According to vdW-DF-C09, neutral V_In in In4Au3 (space group I-43d) (28-atom cell) (remark: doubtful) has an electronic DOS in a window of about ±0.4 eV centered on the Fermi energy of 0.323 states/eV per atom.
At the GGA-PBEsol level, a slab model of the (100) surface of Al4CoRu3 (about 8 Å thick ({110} on the underlying cubic axes), with Si for the outermost Al) shows a mean NN distance of 2.461 Å, a thickness d from the bottommost to the topmost atom of 6.256 Å and a shortest interatomic distance between a substituted site and the remainder of the film of 2.404 Å.
At the PET-OMAD-S (machine-learned potential) level, neutral Ag_Pt in AgAu4Pt (space group Cmc2_1) (36-atom cell, from the pure elements) shows a formation energy E_f of -0.2 eV.
According to r²SCAN, Sr_Bi in Bi2Si3O9 (space group P6_3/m) (1 in 4) has a ΔE_sub of -2.4 eV.
According to r²SCAN, a ZrHf3C4(110) slab (space group P4/mmm) (11.6 Å film) has a work function of 4.1 eV.
At the r²SCAN level, Sn3Co2La9 (space group P-3m1) shows a unit-cell edge length a of 7.383 Å and a unit-cell parameter c of 9.052 Å.
According to r²SCAN, a Ga4Mn5V(110) slab (space group P4/mmm) (6.0 Å film) (remark: doubtful) has a net magnetic moment μ of 1.4 Bohr magnetons per atom.
According to r²SCAN, Pd2Au6Al (space group C2/m) has a theoretical band gap of 0.0 eV.
According to GGA-PBEsol, Ti2NbSn (space group Cmcm) has a Debye temperature from elastic constants of 368.7 K.
According to GGA-PBEsol, Ge_Ga (site 2 of 2) in Ga2MnSe4 (space group I-4) (10% Ge) has a total spin moment per cell of 24 Bohr magnetons and a maximum local spin moment of 4.180 Bohr magnetons.
According to DD-RSH-CAM, Cu_Si (site 1 of 3) in 6H-SiC (space group P6_3mc) (1 in 24) has a theoretical energy of the lowest unoccupied state relative to the highest occupied state of 0.000 eV.
At the HSE06+D3 level, Au4As4Se3S (space group P1) shows a volumetric mass density of 8.151 g/cm^3, a mean NN distance of 2.389 Å, a unit-cell edge length a of 5.726 Å, a unit-cell parameter b of 5.912 Å, a unit-cell parameter c of 8.165 Å and a mean interatomic distance between sulfur and its 3 nearest neighbouring atoms of 2.382 Å.
According to MACE-MPA-0 (machine-learned potential), neutral H_i in Ni2Pd2Co (space group I4/mmm) (25-atom cell, from the pure elements) has a formation energy E_f of -0.2 eV.
At the HSE06+D3(BJ) level, a two-dimensional structure of ZrHf4S4Se6 (space group Cm) (2 layers) shows an electron affinity χ of 5.0 eV.
According to r²SCAN, Cd_In (4-fold site) in In4ZnMgO8 (space group R3m) (25% Cd) has a theoretical maximum gap around the Fermi energy of 2.116 eV and a theoretical energy of the lowest unoccupied state relative to the highest occupied state of 0.000 eV.
At the HISS level, a Cd2Mg2KAs3(11-20) slab (space group R-3m) (8.8 Å film) shows an electron affinity χ of 3.2 eV.